Computed values

KTaOBr4 [C2]
functional: r2SCAN meta-GGA
cell volume per atom: 28 Å³ per atom